First-principles data

formula	case	theory	remark	result
(2×1)-reconstructed Ge(100) with SH/H-capped dimers (one of each per dimer), every SH on the same side of the row	etch step (*Ge)2(*GeH)Ge(SH) + H2O(g) → (*Ge)2(*GeH)Ge(OH) + H2S(g) (H2O replacing SH), initial geometry of the site Ge: Ge–S 2.26 Å, Ge–Ge 2.45, 2.46 and 2.50 Å, 1.28 nm² in-plane cell	ωB97M-V//r²SCAN+rVV10	not checked against measurements	energy of adsorption before the reaction step (negative if bound) -0.41 eV; net reaction energy including product desorption, relative to the separated reactants 0.51 eV; energy of reaction at the most favorable site found, from isolated reactants to desorbed products 0.40 eV; reaction energy before product desorption, relative to the separated reactants 0.24 eV; product desorption energy 0.27 eV
antiferrodistortive strontium titanate	Os at the Ti position, total magnetic moment 2 μB for q = +2 and 3 μB for q = +1	HSE06 + one-dimensional multiphonon theory	the carrier changes its orbital on the way; depends on the cell's size; may include a distortion of the host itself; from an extrapolated curve; such values missed their lab check badly, and real capture can be far faster	σp(T = 300 K) for direct multiphonon capture of a hole at a defect of charge +1 9.6e-17 cm²; σp(T = 150 K) for direct multiphonon capture of a hole at a defect of charge +1 1e-16 cm²; σp(T = 450 K) for direct multiphonon capture of a hole at a defect of charge +1 9.5e-17 cm²; Cp (300 K, direct multiphonon capture, defect charge q = +1 before capture) 6.3e-10 cm³/s; Ea(σp) near 300 K, q = +1 before capture 0.00 eV
monolayer MoS2 with 2.9 Cl per nm² added	recoil ejection of MoCl3 from the surface, center-of-mass impulse on MoCl3 along the outward normal, with its Mo atom 2.06 Å below the highest atom and 2 Mo-S bonds to the substrate, cell area 1.40 nm², T = 0 K	r²SCAN+rVV10 on r²SCAN geometries	not checked against measurements	energy cost of removing a neutral MoCl3 group with both fragment and surface held rigid 4.03 eV
gaseous RuCp(dmpd)	name: (cyclopentadienyl)(2,4-dimethylpentadienyl)ruthenium	G0W0@ωB97X-D3(BJ)//ωB97X-D3(BJ)	not checked against measurements	ionisation energy of occupied level 13, counted from the highest, degenerate levels grouped 13.2 eV; ionisation energy of occupied level 14, counted from the highest, degenerate levels grouped 13.8 eV; ionisation energy of occupied level 15, counted from the highest, degenerate levels grouped 14.0 eV; ionisation energy of occupied level 16, counted from the highest, degenerate levels grouped 14.5 eV; ionisation energy of occupied level 17, counted from the highest, degenerate levels grouped 15.1 eV; ionisation energy of occupied level 18, counted from the highest, degenerate levels grouped 15.8 eV
α-cristobalite SiO2(101) with 4.9 single silanols per nm²	Sb atom (in C5H14OSbSeSi; bonded to O and Se, and to O of the surface) of the adsorbed product of the step O-Sb(OEt)2* + Se(SiMe3)2 → O-Sb(OEt)(Se(SiMe3))* + SiMe3(OEt) (earlier: Sb(OEt)3 binds at O-H and loses OEt as EtOH), coverage 0.61 per nm²	r²SCAN on r²SCAN+rVV10 geometries	the product may have lower forms; less sure, as electrons probably drifted into a level that the hole pulls down	Bader charge of Sb with the core hole (hole charge included) 1.83 e; Bader electron gain ΔN of the adsorbate in response to core ionization (overestimates the transferred charge) 0.21
amorphous In-Ga-Zn-O (In:Ga:Zn = 1:3:6)	O atom (bonded to 2 Ga and 1 Zn; to 2 Ga and 2 Zn without the defect; 3.15 Å from the defect) at an O vacancy (charge +2; the missing O was bonded to 1 Ga and 3 Zn; nearest metals Zn at 2.0 Å, Zn at 2.0 Å, Ga at 2.2 Å, Zn at 2.8 Å and Ga at 3.0 Å)	LAK on r²SCAN geometries	such values missed their lab check; a learned potential made the glass; includes a lasting rearrangement of the glass	¹⁷O quadrupole coupling C_Q (eQV_zz/h) 4.07 MHz
N-terminated (10-11) surface of epsilon-phase TaN containing one Zr-on-Ta point defect at a depth of 3.7 Å	-	RPBE on rescaled rev-vdW-DF2 geometries	the same calculation in rev-vdW-DF2 missed its lab check on pure metals	ΔE_sub (Zr from Zr(s), Ta to Ta(s)) -1.08 eV
aqueous ligand substitution [WO3(OH)]⁻ + C4H6O5 → [WO2(C4H4O5)(OH)]⁻ + H2O	ligand, in any protonation state: L-malate	ωB97M-V/SMD//B3LYP-D4 with 12 explicit outer waters plus a DLPNO-CCSD(T) correction found without them	not checked against measurements, and ωB97M-V/SMD's mean absolute error on binding constants is 2.5 log units	log K at 25 °C 9.0
beryllium-doped GaAlAs2 (P-4m2) with [Be_Al] = 1.4×10²¹ cm⁻³ (12.5% of that sublattice)	ordered-alloy model without spin-orbit coupling, periodic arrangement of neutral dopant atoms, undoped bulk r2SCAN cell dimensions	TASK on r²SCAN geometries	not checked against measurements	rms hole–defect scattering matrix element of the dopant multiplied by supercell volume Ω, for q = 0.78 Å⁻¹ at 0.23 eV from the valence band maximum 36 eV Å³
aqueous cleavage of the Sn-O bond of Sn(OH)3-OSn(OH)2CH3 (a cluster model of a tin-oxo resist) by H2O2 (keeping its O-O bond)	microsolvated by 3 extra waters, 1 mol/L etchant, metal binds the entering ligand first	B3LYP-D4/C-PCM	this method missed its lab check; the metal has fewer neighbors than in many solids, so may react far more easily than its film; the metal may hold too few waters; ωB97M-V's barriers on metals are below measured ones; forms with a further bridge, which can be much lower, were left out	rise in G at 25 °C evaluated between the same two points as the ωB97M-V barrier 44.2 kJ/mol
the reaction Al(C2H5)* → Al* + C2H5* on Al-terminated Al3Ti(110) precovered with 10.7 C per nm²	1.4 nm² cell	harmonic transition-state theory on r²SCAN+rVV10//rev-vdW-DF2	the same calculation in rev-vdW-DF2 missed its lab check on clean surfaces' barriers; the surface itself rearranges; the layer has a lower arrangement that the search missed; may include a further rebuilding of the surface	log10 of the forward rate coefficient in s⁻¹ at 200 °C 5.5; log10 of the forward rate coefficient in s⁻¹ at 300 °C 6.7; log10 of the forward rate coefficient in s⁻¹ at 400 °C 7.5
Pt(111), with a quarter layer of O in fcc hollows (2×2)	C atom (in C8H10O2Ru; bonded to 3 C and Ru; one of 2 alike) of the adsorbed product of the step Ru(dmbd)(CO)3 → Ru(dmbd)(CO)2* + CO* (dmbd = 2,3-dimethylbutadiene), coverage 0.94 per nm²	PBEsol ΔSCF on r²SCAN+rVV10 geometries	not checked against measurements; the program warned about the relaxation's electronic state; the product may have lower forms	core-level C 1s binding-energy shift (relative to C bonded to 3 C and Ru in gaseous Ru(dmbd)(CO)3, after adding the adsorbate-free surface's work function) -0.48 eV
reaction SiH2I2* → SiH2I* + I* on Si-terminated PtSi(011) (axes b < a < c) precovered with 15.8 Si per nm²	surface cell area 1.58 nm²	harmonic transition-state theory on RPBE//rev-vdW-DF2	the search may have missed a lower arrangement of the layer; the reactant is unbound in this method, so this means little	log10 of the forward rate coefficient in s⁻¹ at 200 °C 8.7; log10 of the forward rate coefficient in s⁻¹ at 300 °C 9.3; log10 of the forward rate coefficient in s⁻¹ at 400 °C 9.7
amorphous In-Ga-Zn-O (In:Ga:Zn = 2:3:1)	O atom (bonded to 3 In and 1 Zn at 2.06 to 2.33 Å), quenched structure 4, no defects	HSE06 on r²SCAN geometries	such values missed their lab check; a learned potential made the glass	¹⁷O quadrupole coupling C_Q (eQV_zz/h) 2.79 MHz
gaseous SeCl(OtBu)	name: (tert-butoxo)chloroselenium	G0W0@ωB97X-D3(BJ)//ωB97X-D3(BJ)	not checked against measurements	ionisation energy of occupied level 14, counted from the highest, degenerate levels grouped 21.4 eV; ionisation energy of occupied level 15, counted from the highest, degenerate levels grouped 22.8 eV; ionisation energy of occupied level 16, counted from the highest, degenerate levels grouped 25.3 eV; ionisation energy of occupied level 17, counted from the highest, degenerate levels grouped 25.8 eV; ionisation energy of occupied level 18, counted from the highest, degenerate levels grouped 31.5 eV
bare Pd(111) following oxygen adsorption, 1.3 × 10¹⁴ cm⁻² O added	reaction 1/2 O2(g) → O(surface), 0.79 nm² surface cell	RPBE//r²SCAN+rVV10	r2SCAN+rVV10 missed its lab check; its electronic state is in doubt; r2SCAN+rVV10's magnetism here may be an artefact	avg. reaction energy, zero to current coverage -0.85 eV